First-principles data

| formula | system | functional | remark | result |
|---|---|---|---|---|
| atomic F adsorbed on hydroxylated anatase TiO2(001), with 4.7 terminal OH per nm² | coverage 0.78 per nm² | RPBE-D3//r2SCAN+rVV10 | not checked against measurements; the real surface's reconstruction is left out | E_ads (negative for stable adsorption) -1.74 eV; adsorption energy relative to ½ F2 -0.76 eV |
| amorphous Si3N4 with 4.3×10¹⁴ cm⁻² NH2 and 4.3×10¹⁴ cm⁻² NH | reaction N-H* + HfCl4 → N-HfCl3* + HCl at a full inhibitor layer of methanesulfonic acid (bound by MeSO3H + NH2* → CH3SO3* + NH3; 3.4 per nm²), less one molecule per cell,, slab cell with a surface area of 1.16 nm² | rev-vdW-DF2//r2SCAN+rVV10 | not checked against measurements; an unconfirmed saddle; its edge-sharing tetrahedra may be unusually reactive; one patch of a glass that a learned potential made; the slab has a lower form | transition-state energy referenced to the reactants at infinite separation 0.25 eV; ΔE‡ (from the adsorbed state) 1.26 eV; inhibitor-induced shift in transition-state energy (inhibited minus uninhibited surface, each at its best site) 1.32 eV |
| loss of one H atom from adsorbed CH3N(C)CH2CH2N(CH2)CH3 to the Al/Co-terminated CoAl(110) surface, leaving CH3N(C)CH2CH2N(CH)CH3* and H* | - | harmonic transition-state theory on r2SCAN+rVV10//rev-vdW-DF2 | the same calculation in rev-vdW-DF2 missed its lab check on barriers; the slab's lower magnetic state isn't used | log10 of the forward rate constant in s⁻¹ at 200 °C 11.5; log10 of the forward rate constant in s⁻¹ at 300 °C 11.8; log10 of the forward rate constant in s⁻¹ at 400 °C 12.1; log10 of the reverse rate constant in s⁻¹ at 300 °C, per site at unit coverages 7.4 |
| TiSi2(001) (Strukturbericht C54, clean surface) | Cl atom (bonded to Ti and Si of the surface) of reacted Si2Cl6 (split into Cl2Si2 (on Si and Ti), 3 × Cl (on Ti) and Cl (on Si and Ti)), surface concentration Γ = 0.64 nm⁻² | RPBE ΔSCF on r2SCAN+rVV10 geometries | not checked against measurements; the thin slab distorts; the surface is metastable, as it has a lower form; other products may be lower | Cl 2p3/2 XPS chemical shift referenced to Cl bonded to Si in the free Si2Cl6 molecule after addition of the adsorbate-free surface's work function -4.33 eV |